formula & space group & system & method & formation enthalpy [eV] \\
\hline
TbPtSn & P$\bar{6}$2m, #189 & neutral Tb monovacancy, Tb-rich & r2SCAN & 3.6 \\